Simulation summary

At the DFT-LDA level, germanium-I shows an electronic DOS in a window of about ±0.2 eV centered on the Fermi energy of 0.027 states/eV per atom. According to PBE+U, CdMnTi2O6 (R3) (applied [11-20]–[0001] shear of +2.4%) has a largest on-site spin moment of 4.617 μB.